Computed values

| formula | symmetry | functional | result |
|---|---|---|---|
| Y$_2$Au$_3$Zn$_4$Ga | P$\bar{4}$m2, No. 115 | DFT-r2SCAN | Re(ε) at 633 nm -11; ε″(633 nm) 9.6 |
| NaFe2(HPO4)(PO4) | P-1 | r2SCAN+U | number of 3d electrons per iron atom in filled states 6.2; occupied Fe 3d band centre relative to the VBM -3.35 eV; number of 1s electrons per hydrogen atom in filled states 0.4; occupied H 1s band centre relative to the VBM -9.45 eV; number of 3p electrons per phosphorus atom in filled states 1.1; occupied P 3p band centre relative to the VBM -6.84 eV |
| Mn$_4$AuAlC$_2$ | P$\bar{6}$m2, No. 187 | DFT-r2SCAN | max. atomic-sphere spin moment m$_s$ 2.71 μ_B; average spin splitting in the highest 1 eV of occupied states 0.031 eV; mean spin splitting ⟨ΔE$_s$⟩ of the empty bands (lowest 1 eV) 0.022 eV; highest degree of spin polarisation of an electric current 0.0 %; altermagnetic stabilisation energy, min E$_{other}$ − min E$_{AM}$ 1.0 meV per magnetic atom |
| C13H13ClFNO6 | P21 | r2SCAN+rVV10 | average Bader volume per C atom 8.9 Å^3; average Bader volume per H atom 6.1 Å^3; average Bader volume per O atom 15.8 Å^3; average Bader volume per N atom 6.6 Å^3; average Bader volume per Cl atom 29.7 Å^3; average Bader volume per F atom 14.0 Å^3 |